We ran PBEsol on Si2GeSn (space group R3m) (-1.5% uniaxial strain along [11-20]) and found that its density of states within about 0.2 eV of the Fermi level is 0.075 states/eV per atom, its energy relative to the unstrained cell is 1.781 meV/atom and its uniaxial stress, positive in tension is -1.482 GPa.
When an ultrathin sheet of tin magnesium oxide Sn3MgO4 (in-plane εxx = εyy = -0.75%) is calculated with PBE+D3(BJ) (remark: doubtful), the ionization potential is 4.73 eV.
When an ultrathin sheet of zirconium tin telluride ZrSnTe4 (in-plane εxx = εyy = +2%) is calculated with revPBE, the work function is 5.33 eV.
We ran PBE on intermetallic NiCu (space group P4/nmm) (remark: doubtful: it includes the strain energy of another functional's geometry) and found that its energy of formation is 0.04 eV per atom.
When the lithium molybdenum telluride LiMo3Te6 (space group P-3m1) is calculated with PBE+D3(BJ), the density of states within about 0.2 eV of the Fermi level is 0.540 states/eV per atom.
We ran WC on SbGaS2Te (space group Imm2) (remark: doubtful: it includes the strain energy of another functional's geometry) and found that its energy of formation is -0.16 eV per atom.
We ran r²SCAN on BeCd4Zn3Te8 (space group Pm) (+2% biaxial strain in the (100) plane) and found that its hole mass (harmonic mean over directions) is 0.327 m_e.
We ran PBE on ordered Mg0.5Zn0.5 (space group P63/mmc) (under uniaxial strain of +1.2% in the [0001] direction) and found that its density of states within about 0.4 eV of the Fermi level is 0.337 states/eV per atom and its uniaxial stress, positive in tension is 0.459 GPa.
When the platinum cobalt silicide PtCo3Si4 (space group R3) is calculated with r²SCAN, the density is 8.753 g/cm³, the mean distance to the nearest neighbour is 2.340 Å, the lattice constant a is 6.351 Å, the lattice constant c is 7.890 Å and the mean distance from the Co site to its 13 nearest neighbours is 2.576 Å.
When Si3C (space group R3m) (-2% uniaxial strain along [0001]) is calculated with PBE, the density of states within about 0.2 eV of the Fermi level is 0.170 states/eV per atom, the mean Fermi velocity is 5.882 10⁵ m/s and the uniaxial stress, positive in tension is -5.277 GPa.
We ran PBE+D3(BJ) on the tungsten molybdenum vanadium sulfide W2MoVS8 (space group Pmm2) (under uniaxial strain of -2% in the [001] direction) and found that its lattice constant a is 3.164 Å, its lattice constant b is 11.91 Å, its lattice constant c is 5.354 Å, its density is 6.343 g/cm³, its mean distance to the nearest neighbour is 2.367 Å and its shortest distance from Mo to its first shell of neighbours is 2.369 Å.
We ran SevenNet-0 (machine-learned potential) on the barium calcium titanium oxide BaCaTi2O6 (space group Imm2) (ε = -3% along [100], all other strain components zero) and found that its energy relative to the unstrained cell is 8.193 meV/atom and its uniaxial stress, positive in tension is -7.040 GPa.
We ran PBEsol on Ge2Bi2SeSTe3 (space group Cm) (at 2 gigapascals) and found that its volume is 27.5 Å³ per atom.
We ran PBE+D3(BJ) on ZrPCl (space group P3m1) and found that its bulk modulus is 34 GPa.
We ran SevenNet-0 (machine-learned potential) on ZnCd2WN4 (space group Pc) (+1.5% biaxial strain in the (001) plane) and found that its volume is 15.0 Å³ per atom.
When HfTaFe4 (space group P63mc) (-0.75% biaxial strain in the (0001) plane) is calculated with PET-OMat-S (machine-learned potential), the volume is 13.3 Å³ per atom.